Calculated properties

Cl_i in a-In-Ga-Zn-O (In:Ga:Zn = 10:1:1), at a site where it rests at charge -1 as a chloride ion, with Cl bonded to In at 2.65 Å, In at 2.69 Å, In at 2.99 Å, In at 3.00 Å, Fermi level at the conduction band minimum, against ½Cl2 by HSE (remark: a learned potential made the glass; not checked against measurements; one site in one model) -> formation energy in charge state -1 -0.56 eV
Ir(211) with adsorbed CHCO by RPBE//rev-vdW-DF2 (remark: the same calculation in rev-vdW-DF2 missed its lab check) -> ΔE<sub>form</sub> with CH<sub>4</sub>, H<sub>2</sub>O and H<sub>2</sub> gases as the energy reference 2.96 eV
atomic O adsorbed on Ru(0001) precovered with 5.9 N per nm², 1.02 nm² cell by rev-vdW-DF2 (remark: this method missed its lab check on clean surfaces) -> formation energy w.r.t. H<sub>2</sub>O(g) + H<sub>2</sub>(g) 0.14 eV, E<sub>ads</sub> − E<sub>ads</sub>(clean surface), positive if weaker 0.77 eV
a-InGaZnO (In:Ga:Zn = 2:1:1) with one O atom replaced by N, O site originally coordinated by two Zn (1.92, 2.02 Å) and two In (2.09, 2.15 Å), Fermi level at the CBM, relative to ½N<sub>2</sub> and ½O<sub>2</sub> by r²SCAN (remark: a learned potential made the glass; not checked against measurements, and a related check on crystals missed; a single hole may be bound too weakly; one site in one model) -> formation energy in charge state 0 4.56 eV
fluorine interstitial (F_i) in low-density amorphous InGaZnO<sub>4</sub>, density 4.75 g/cc, site occupied as fluoride at defect charge -1, F lying 2.05 Å from one Ga and 2.24 and 2.31 Å from two In cations, electron chemical potential at the CBM, ½F<sub>2</sub> reference state by r²SCAN (remark: a learned potential made the glass; not checked against measurements; one site in one model) -> formation energy in charge state -1 -3.33 eV
a-InGaZnO (In:Ga:Zn = 1:2:1) with one O atom replaced by N, oxygen position formerly bound to gallium at 1.84 and 1.93 Å, indium at 2.10 Å and zinc at 2.30 Å, Fermi level at the bottom of the conduction band, relative to half a molecule each of N<sub>2</sub> and O<sub>2</sub> by HISS (remark: a learned potential made the glass; not checked against measurements, and a related check on crystals missed; a single hole may be bound too weakly; one site in one model) -> formation energy in charge state 0 4.72 eV
AlI2 adsorbed on Mo(111) by optB88-vdW//rev-vdW-DF2 (remark: the same calculation in rev-vdW-DF2 missed its lab check) -> E<sub>f</sub> [reference phases: Al(s), HI(g), H<sub>2</sub>(g)] -5.43 eV
Al(Me-amd)I adsorbed on Al/Ir-terminated IrAl(110), Me-amd: N,N'-dimethylacetamidinate by optB88-vdW//rev-vdW-DF2 (remark: the same calculation in rev-vdW-DF2 missed its lab check; some starts fell apart, so it may be short-lived) -> energy of formation from Al(s), CH<sub>4</sub>(g), NH<sub>3</sub>(g), HI(g) and H<sub>2</sub>(g) -0.50 eV
MoO(NH<sub>3</sub>)Cl<sub>4</sub> adsorbed on the Mo/N-terminated (001) surface of β-Mo<sub>2</sub>N by RPBE//rev-vdW-DF2 (remark: the same calculation in rev-vdW-DF2 missed its lab check) -> energy of formation from Mo(s), HCl(g), NH<sub>3</sub>(g), H<sub>2</sub>O(g) and H<sub>2</sub>(g) -4.23 eV
C adatom on the Rh(111) surface with an initial O areal density of 6.0 nm⁻², 1.01 nm² surface supercell by rev-vdW-DF2 (remark: this method missed its lab check on clean surfaces) -> formation energy w.r.t. CH<sub>4</sub>(g) + H<sub>2</sub>(g) 1.78 eV, E<sub>ads</sub> − E<sub>ads</sub>(clean surface), positive if weaker 0.39 eV
Si-terminated MoSi<sub>2</sub>(10-11) slab (hexagonal bulk structure) with N(CH<sub>3</sub>)<sub>2</sub> adsorbed by optB88-vdW//rev-vdW-DF2 (remark: the same calculation in rev-vdW-DF2 missed its lab check) -> ΔE<sub>form</sub> with CH<sub>4</sub>, NH<sub>3</sub> and H<sub>2</sub> gases as the energy reference 0.78 eV
substitutional Cl on the O site in amorphous In-Ga-O (In:Ga = 3:1), where the host O had bonds of 1.97 Å to Ga and 2.12, 2.19 and 2.32 Å to In, Fermi level at the bottom of the conduction band, with respect to 1/2 Cl<sub>2</sub> and 1/2 O<sub>2</sub> by r²SCAN (remark: a learned potential made the glass; not checked against measurements; one site in one model; in a larger cell the conduction band may take its electrons; includes a lasting rearrangement of the glass) -> formation energy in charge state -1 3.49 eV
one added water molecule (whole or as two hydroxyls) in amorphous In-Zn oxide (In:Zn = 1:1), at a site beside a void where it rests at charge 0 as two hydroxyls, with O bonded to Zn at 1.96 Å, In at 2.11 Å, and O bonded to In at 2.22 Å, In at 2.23 Å, In at 2.55 Å, Fermi level at the conduction band minimum, against water vapour by HISS (remark: a learned potential made the glass; not checked against measurements, and a related check on crystals missed; without dispersion; one site in one model) -> formation energy in charge state 0 -1.33 eV
oxygen vacancy (V_O) close to the interface between amorphous SiO<sub>2</sub> and amorphous InGaZnO<sub>4</sub> (model 2), 6.4 Å deep in a-InGaZnO<sub>4</sub> from interface 2, bonded to 2 Ga, 1 In and 1 Zn, for E<sub>F</sub> at the valence band edge of a-InGaZnO<sub>4</sub> and O<sub>2</sub> molecules as the reservoir by r²SCAN (remark: one site in one model; not checked against measurements) -> defect formation energy in charge state 0 4.52 eV
SiH<sub>2</sub>N(CH<sub>3</sub>)<sub>2</sub>/ScSi(010) (Sc/Si-terminated, axis convention c < a < b) by optB88-vdW//rev-vdW-DF2 (remark: the same calculation in rev-vdW-DF2 missed its lab check; the program warned about an electronic state) -> E<sub>f</sub> (vs. CH<sub>4</sub>(g), NH<sub>3</sub>(g), SiH<sub>4</sub>(g), H<sub>2</sub>(g)) -0.01 eV
substitutional N on the O site in amorphous In-Zn-O (In:Zn = 1:5), site mean, E<sub>F</sub> set to the CBM, μ values = ½E(N<sub>2</sub>) and ½E(O<sub>2</sub>) by r²SCAN (remark: a learned potential made the glass; not checked against measurements, and a related check on crystals missed) -> formation energy in charge state +1 5.08 eV, formation energy in charge state -1 4.26 eV
O<sub>2</sub> as a molecular interstitial in an amorphous oxide with cation composition In:Zn = 2:1, at a site beside a void where it rests at charge 0 as a triplet O2 molecule, with O bonded to Zn at 2.33 Å, and O bonded to Zn at 2.35 Å, Fermi level at the conduction band minimum, against O2 gas by r²SCAN (remark: a learned potential made the glass; not checked against measurements, and a related check on crystals missed; without dispersion; one site in one model) -> formation energy in charge state 0 0.77 eV
substitutional N on the O site in amorphous In-Zn-O (In:Zn = 1:3), substituting for O that had Zn neighbors at 1.95, 1.98 and 2.01 Å and one In at 2.22 Å, Fermi energy at the conduction band edge, with respect to ½N<sub>2</sub> and ½O<sub>2</sub> by HISS (remark: a learned potential made the glass; not checked against measurements, and a related check on crystals missed; a single hole may be bound too weakly; one site in one model) -> formation energy in charge state 0 4.94 eV
SiHF<sub>2</sub>/CoSi(100) with mixed Co/Si termination by optB88-vdW//rev-vdW-DF2 (remark: the same calculation in rev-vdW-DF2 missed its lab check) -> ΔE<sub>form</sub> with HF, SiH<sub>4</sub> and H<sub>2</sub> gases as the energy reference -3.62 eV
CCHCHCO adsorbed on Ni(111) by rev-vdW-DF2 (remark: this method missed its lab check) -> ΔE<sub>form</sub> with CH<sub>4</sub>, H<sub>2</sub>O and H<sub>2</sub> gases as the energy reference 5.01 eV
Al(acac)Cl adsorbed on Al/Ni-terminated NiAl(110), acac: acetylacetonate by r²SCAN+rVV10//rev-vdW-DF2 (remark: the same calculation in rev-vdW-DF2 missed its lab check) -> energy of formation from Al(s), CH<sub>4</sub>(g), H<sub>2</sub>O(g), HCl(g) and H<sub>2</sub>(g) 1.40 eV
CH3CHCHC adsorbed on Al-terminated Al3Ti(110) by rev-vdW-DF2 (remark: this method missed its lab check) -> formation energy w.r.t. CH<sub>4</sub>(g) + H<sub>2</sub>(g) 3.85 eV
PF on Si-terminated NiSi<sub>2</sub>(111) by r²SCAN+rVV10//rev-vdW-DF2 (remark: the same calculation in rev-vdW-DF2 missed its lab check) -> ΔE<sub>form</sub> with HF, PH<sub>3</sub> and H<sub>2</sub> gases as the energy reference -0.52 eV
self-trapped holes (a peroxide at charge +2) in amorphous In-Ga-Zn oxide (In:Ga:Zn = 1:1:2), on atoms within a few Å of an O site at the top of the valence band, originally bonded to Ga at 1.84 Å, Zn at 1.91 Å, Zn at 1.97 Å, Fermi level at the conduction band minimum, against the perfect film by r²SCAN (remark: a learned potential made the glass; not checked against measurements, and a related check on crystals missed; one site in one model; the holes would rather be in the valence band) -> formation energy in charge state +2 3.11 eV